Q: What does MACE-MPA-0 (machine-learned potential) give for Nb$_2$S$_5$ (I4/mmm)?
A: The modulus of rigidity (Hill average) is 11.52 GPa, the modulus of elasticity (Hill average) is 32.03 GPa, the energy relative to the C2/m phase is 183.6 meV per atom, the VRH Poisson's ratio is 0.391, the longitudinal wave velocity of the polycrystalline aggregate is 5.250 km s⁻¹ and the transverse acoustic velocity v$_T$ in polycrystalline form is 2.225 km s⁻¹.